| compound | system | method | remark | ZPE(TS) − ZPE(IS) [eV] | pre-exp. factor (300 °C) [s⁻¹] |
|---|---|---|---|---|---|
| outward O diffusion at Ru(10$\bar{1}$0) | subsurface (up to 2.15 Å deep) → surface, most stable site of each, for the weakest-bound O at 4.3 atoms/nm² (3/cell), others still adsorbed | rev-vdW-DF2 | not checked against measurements; rough, as the saddle is mainly a motion of other atoms; the saddle leads to a state with another adatom moved | -0.02 | 7.2e+12 |